r²SCAN predicts that ZrHf2Se6 (P-3m1) (under biaxial strain of -2.4% in the (0001) plane) (remark: doubtful: the gap is so narrow that the bands may be crossed or inverted) has a calculated bandgap of 0.12 eV.
PBE0@PBE predicts that InGa3Se3S (P3m1) (+1.5% shear strain between [11-20] and [0001]) has a calculated bandgap of 1.96 eV.
GGA-PBEsol predicts that SnHfO4 (P2_1/m) (under biaxial strain of +0.5% in the (010) plane) has a calculated bandgap of 2.64 eV.
GGA-PBE predicts that SnSi7C8 (R3m) (under biaxial strain of +0.5% in the (0001) plane) has a calculated bandgap of 0.44 eV.